r²SCAN predicts that a neutral Sc vacancy (V_Sc) in ScPt4Al3 (space group R-3m) (relative to the pure elements, supercell of 32 atoms) has a defect formation enthalpy ΔHf of 4.10 eV.
AM05 predicts that Pt substituting for Ag (next to 3 Te) in Rb2Ag2SeTe (space group P-6m2) (1 in 8) (remark: doubtful: the moment doesn't fit the electron count, so bands are partly filled on this k-mesh) has a computed electronic gap between occupied and empty levels of 0.000 eV.
r²SCAN predicts that a neutral Ga vacancy (10-fold site) in BaCo2Ga9 (space group P6/mmm) (24-atom cell) has a density of electronic states g(E) within roughly 0.4 eV on either side of the Fermi level of 0.329 states/eV per atom.
rev-vdW-DF2 predicts that Ge4Bi3SbS4Te6 (space group Cm) has a mh* (harmonic average over directions) of 0.383 m_e and an excess enthalpy over a mechanical mixture of R3m Ge2Bi2S2Te3 and R3m Ge2Sb2S2Te3 of -2.085 meV atom⁻¹.
r²SCAN gives Bi incorporated on the Pt sublattice (Bi_Pt) in FeSi-type PtAl (1/16 substitution) a length of lattice vector a of 4.941 Å, an average bond length at the dopant site (7 nearest neighbors) of 2.874 Å and a lattice volume change on a per-atom basis of 3.924 %.
GGA-PBEsol gives ZnReF6 (space group R-3) a total magnetic moment per atom of 0.38 μB/atom.
MS1 predicts that Sr2CoCuP2(11-20) surface (space group P-6m2) (7.8 Å thick) has a total magnetic moment per atom of 0.33 μB/atom.
GGA-PBEsol predicts that Sc2BiO(001) surface (space group P4/nmm) (8.3 Å thick) has a work function of 3.27 eV.
SevenNet-l3i5 (machine-learned potential) predicts that Sc4WRu5 (space group P4/mmm) has a polycrystalline shear modulus in the Voigt-Reuss-Hill approximation of 46.51 GPa, a VRH Young's modulus of 127.2 GPa, an elastic stiffness c11 of 252.9 GPa, an elastic stiffness c12 of 133.3 GPa, an elastic stiffness c13 of 113.1 GPa and an elastic stiffness c33 of 221.7 GPa.
r²SCANh predicts that Cu2CdI4 (space group Fmm2) has a computed band gap of 2.46 eV.
r²SCAN gives Nb2CoSi2(010) surface (space group C2/m) (3.7 Å thick) a work function of 4.51 eV.
PBEsol+DMFT predicts that Rh incorporated on the Ir sublattice (Rh_Ir) in Ca2IrInN (space group P4/mmm) (1/6 substitution) has a highest long-lived on-site d-electron moment in the paramagnetic (PM) phase of 0.043 μB and a largest instantaneous d-electron local moment of 1.123 μB.
AM05 predicts that Sc2RuIn (space group P4/mmm) has a density of electronic states g(E) within roughly 0.2 eV on either side of the Fermi level of 0.347 states/eV per atom.
HSE predicts that VZnGa2(100) surface (space group I-4m2) (3.6 Å thick) has a computed band gap of 0.00 eV.
evGW0@r²SCAN predicts that Cd2ZnTe3 (space group Pm) has a computed max. energy gap near EF of 1.706 eV and a computed electronic gap between occupied and empty levels of 1.706 eV.
PET-OMat-S (machine-learned potential) predicts that the (11-20) surface of MoRu2Co (space group P-6m2) (8.1 Å film) has a surface energy σ of 2.56 J m-2.